DFT results

1. Al2WO6 in P42/mnm, (001)-oriented surface, outermost layer AlO2, subsurface WO2: DFT (r2SCAN) outer atoms move out from slab middle (Al) -0.27 Å, outer atoms move out from slab middle (O) -0.01 Å
2. Cs2PSe5 in P-1, (001)-oriented surface, outermost layer Se, subsurface Cs: r2SCAN+rVV10 outer atoms move out from slab middle (Se) -0.07 Å
3. Sc8CoCu2 in C2/m, (100)-oriented surface, outermost layer Sc, subsurface Cu: DFT (r2SCAN) outer atoms move out from slab middle (Sc) 0.01 Å
4. BaSnS2 in P21/c, (100) surface, ending in S over Sn and S: r2SCAN+rVV10 outer atoms move out from slab middle (S) -0.05 Å
5. brannerite-type CoV2O6, (010)-oriented surface, outermost layer half a plane of CoV2O6, subsurface CoV2O6: r2SCAN+U outer atoms move out from slab middle (Co) -0.14 Å
6. double perovskite Bi2NiMnO6 in P21/c, (10-1)-oriented surface, outermost layer half a plane of O, subsurface half a plane of O, O, Bi2NiMn, O, 2 O, 2 O and O: r2SCAN+U outer atoms move out from slab middle (O) -0.20 Å
7. YIrSi in Pnma, (001) surface, ending in Y over Si: DFT (r2SCAN) outer atoms move out from slab middle (Y) -0.04 Å
8. CsMgH3 in R-3m, (01-12)-oriented surface, outermost layer half a plane of H, subsurface Cs: DFT (r2SCAN) outer atoms move out from slab middle (H) -0.18 Å
9. beta-TeO2, (010)-oriented surface, outermost layer O, subsurface Te, O and O: r2SCAN+rVV10 outer atoms move out from slab middle (O) -0.10 Å
10. YCuAs2 in P4/nmm, (102)-oriented surface, outermost layer CuAs, subsurface Y: DFT (r2SCAN) outer atoms move out from slab middle (Cu) -0.36 Å, outer atoms move out from slab middle (As) 0.02 Å
11. K3BS3 in P21/c, (10-1)-oriented surface, outermost layer K, subsurface KS: r2SCAN+rVV10 outer atoms move out from slab middle (K) -0.10 Å
12. Mn2S3 in R-3, (10-11)-oriented surface, outermost layer half a plane of S, subsurface half a plane of Mn, half a plane of S and S: DFT (r2SCAN) outer atoms move out from slab middle (S) -0.06 Å
13. BaSr2O3 in P-3m1, (10-10) surface, ending in O (out of SrO) over Sr (out of SrO) and BaO: DFT (r2SCAN) outer atoms move out from slab middle (O) -0.47 Å
14. SrSnSiO5 in C2/c, (10-2)-oriented surface, outermost layer 2 O, subsurface SrSnSiO: DFT (r2SCAN) outer atoms move out from slab middle (O) 0.14 Å
15. CsOH·2H2O in Pca21, (010)-oriented surface, outermost layer O, subsurface H: DFT (r2SCAN) outer atoms move out from slab middle (O) -0.28 Å
16. BaCu2Ga in R-3m, (0001)-oriented surface, outermost layer half a plane of Ba, subsurface Cu: DFT (r2SCAN) outer atoms move out from slab middle (Ba) -0.37 Å